Calculated properties

WTiO5 (I4mm, no. 107) by PBE → unit-cell parameter a 5.163 angstrom, unit cell dimension c 9.281 angstrom, density ρ 4.184 g cm⁻³, ⟨d_NN⟩ 1.856 angstrom, shortest bond length from Ti to its first coordination sphere 1.884 angstrom, longest Ti bond length in the first coordination shell 1.901 angstrom